DFT results

GaAl3Fe2 [C2], under biaxial strain of +1% in the (001) plane / GGA-PBEsol / energy difference ΔE with respect to the unstrained lattice: 2.436 meV/atom / direction-averaged in-plane stress σ_ip (positive for tension): 3.036 GPa
CuAu3 [Pm-3m], applied [110]–[001] shear of +1.2% / PET-OMat-S (machine-learned potential) / energy difference ΔE with respect to the unstrained lattice: 0.239 meV/atom / tangential stress: 0.386 GPa